Simulation summary

According to EAM (force field), Mo2Ta3 in Fmmm (remark: without LO-TO splitting) has a maximum zone-center phonon frequency (no LO-TO splitting) of 248 cm^-1.
According to GGA-PBE, CdHgS3Zn in Imm2 (+2.25% shear strain between [001] and [100]) has an electron band mass of 0.08 m₀.